Calculated properties

| crystal | system | method | remark | result |
|---|---|---|---|---|
| a Si dangling bond (backed by three O) near the interface of SiO2 on Si(001) under 1.5% biaxial compression | 3.6 Å into the amorphous SiO2 from interface 2, total charge 0, reaction: Si• + H2 → Si-H + H | LC-ωPBE + transition-state theory with a kT/h prefactor | one path at one site in one model; an end point may not be fully relaxed; the same calculation in HSE06 missed its lab check | common logarithm of the forward rate coefficient in s⁻¹, with zero-point correction, at 125 °C 7.8; common logarithm of the forward rate coefficient in s⁻¹, with zero-point correction, at 400 °C 10.1; zero-point-corrected log10 of the reverse reaction rate in s⁻¹ at 125 °C 10.1; zero-point-corrected log10 of the reverse reaction rate in s⁻¹ at 400 °C 11.5 |
| Si DB backed by three C atoms near the interface of SiO2 with the polar faces of 4H-SiC, interface model 3 | 0.6 Å into the 4H-SiC from interface 1, the Si face, (0001), of 4H-SiC against SiO2, total charge -1, reaction: Si-H + H in a bond of the channel → bare Si + H2 | HISS + transition-state theory with a kT/h prefactor | one path at one site in one model; the bonds that change differ from those named; the same calculation in HSE06 missed its lab check | common logarithm of the forward rate coefficient in s⁻¹, with zero-point correction, at 125 °C -8.5; common logarithm of the forward rate coefficient in s⁻¹, with zero-point correction, at 400 °C 0.5; zero-point-corrected log10 of the reverse reaction rate in s⁻¹ at 125 °C -0.4; zero-point-corrected log10 of the reverse reaction rate in s⁻¹ at 400 °C 5.2 |
| Ge dangling bond backed by two Si and one Ge near the interface of SiO2 on relaxed Si0.5Ge0.5(001) | 1.4 Å into the Si0.5Ge0.5 from interface 1, total charge 0, reaction: Ge-F + H2O → Ge-OH + HF | r2SCAN + transition-state theory with a kT/h prefactor | one path at one site in one model; not checked against measurements | common logarithm of the forward rate coefficient in s⁻¹, with zero-point correction, at 125 °C 0.2; common logarithm of the forward rate coefficient in s⁻¹, with zero-point correction, at 400 °C 5.7; zero-point-corrected log10 of the reverse reaction rate in s⁻¹ at 125 °C 2.4; zero-point-corrected log10 of the reverse reaction rate in s⁻¹ at 400 °C 6.9 |
| V_O near the GeO2/Ge(001) interface, model 2 | 1.5 Å into the Ge from interface 1, total charge +1, reaction: Ge-H-Ge → Ge-Ge + H on a nearby anion | r2SCAN + transition-state theory with a kT/h prefactor | one path at one site in one model; not checked against measurements | common logarithm of the forward rate coefficient in s⁻¹, with zero-point correction, at 125 °C 3.1; common logarithm of the forward rate coefficient in s⁻¹, with zero-point correction, at 400 °C 7.4 |
| regular Hf–O bond near the HfO2/Si(001) interface | 1.7 Å into the amorphous HfO2 from interface 1, the upper (001) face of Si against HfO2, total charge 0, reaction: among the atoms of Hf-O + HF, a step that breaks Si-O, O-Hf, O-H and Hf-F and forms Si-F, O-H and O-Hf | r2SCAN+rVV10 + transition-state theory with a kT/h prefactor | one path at one site in one model; a more direct path may be much lower; an end point may not be fully relaxed; not checked against measurements | common logarithm of the forward rate coefficient in s⁻¹, with zero-point correction, at 125 °C -17.2; common logarithm of the forward rate coefficient in s⁻¹, with zero-point correction, at 400 °C -4.7; zero-point-corrected log10 of the reverse reaction rate in s⁻¹ at 125 °C 2.0; zero-point-corrected log10 of the reverse reaction rate in s⁻¹ at 400 °C 6.7 |
| a regular Si-O bond near the interface of SiO2 on the polar faces of Al0.25Ga0.75N | 1.6 Å into the amorphous SiO2 from interface 1, the metal face, (0001), of Al0.25Ga0.75N against SiO2, total charge 0, reaction: Si-O + HF → Si-F + H-O | RPBE + transition-state theory with a kT/h prefactor | one path at one site in one model; may include a change elsewhere in the stack; not checked against measurements | common logarithm of the forward rate coefficient in s⁻¹, with zero-point correction, at 125 °C -9.1; common logarithm of the forward rate coefficient in s⁻¹, with zero-point correction, at 400 °C 0.1; zero-point-corrected log10 of the reverse reaction rate in s⁻¹ at 125 °C -21.0; zero-point-corrected log10 of the reverse reaction rate in s⁻¹ at 400 °C -6.9 |
| interface-adjacent O vacancy for o-HfO2(100) on a-SiO2 | 1.9 Å into the amorphous SiO2 from interface 1, total charge 0, reaction: Si-Si + H2 → Si-H + H-Si | HISS + transition-state theory with a kT/h prefactor | one path at one site in one model; may include a change elsewhere in the stack; not checked against measurements | common logarithm of the forward rate coefficient in s⁻¹, with zero-point correction, at 125 °C -19.6; common logarithm of the forward rate coefficient in s⁻¹, with zero-point correction, at 400 °C -6.1 |
| In dangling bond (back-bonded to two P and one O) near the Al2O3/In-terminated InP(001) interface | 0.4 Å into the InP from interface 2, the lower cation-terminated (001) face of InP against Al2O3, total charge 0, reaction: In• + HCl → In-Cl + H | RPBE + transition-state theory with a kT/h prefactor | one path at one site in one model; the released atom ends up bonded, not free; may include a change elsewhere in the stack; not checked against measurements | common logarithm of the forward rate coefficient in s⁻¹, with zero-point correction, at 125 °C 10.9; common logarithm of the forward rate coefficient in s⁻¹, with zero-point correction, at 400 °C 12.0; zero-point-corrected log10 of the reverse reaction rate in s⁻¹ at 125 °C -3.9; zero-point-corrected log10 of the reverse reaction rate in s⁻¹ at 400 °C 3.2 |